DFT results

* Be2PH (space group R-3m), element: P: r²SCAN-L mean shielding of ³¹P 808 ppm, spread of ³¹P's shielding between its sites 0 ppm